Calculated properties

1. Y5ZrCu4 [P4/mmm]: DFT-r2SCAN Y-4d N(E_F) per eV per Y atom 0.69, Zr-4d N(E_F) per eV per Zr atom 1.19, Cu-3d N(E_F) per eV per Cu atom 0.080